Crystal  Symmetry  Case  Method  Remark  Principal ¹⁷⁷Hf hyperfine value (smallest in size) [MHz]  Principal ¹⁷⁷Hf hyperfine value (middle in size) [MHz]  Principal ¹⁷⁷Hf hyperfine value (largest in size) [MHz]
HfO2  Pca21  Y on Hf's site, charge 0, spin 1/2, about C1 symmetry, nucleus: Hf with 7 O at 2.09 to 2.21 Å, 2.13 Å from the atom with the most spin  HSE06 hybrid DFT  a lower, rearranged state exists; the defect's images may have set the spin's place; the electron may be partly the host's own; the isotropic part lacks core polarization  -15.7  -16.0  -17.5